Simulation summary

| Crystal | Method | Remark | Segregation energy from its most stable site in bulk Al (negative if bound) [eV] |
|---|---|---|---|
| magnesium grain boundary diffusion in fcc aluminum at the Σ9 (221)[1-10] symmetric tilt GB | PBEsol | the same calculation in r2SCAN missed its lab check | -0.15 |